Simulation summary

compound; symmetry; case; functional; distance from the Pb atom to its nearest neighbour, N (charge -3) [Å]; displacement of the Pb atom from the lattice site (charge -3) [Å]
YAl3N4; Cm; Pb on Al's site, an ordered alloy, on the 2a site with 4 N neighbours at a mean 1.96 Å; HSE06 hybrid DFT; 2.42; 0.48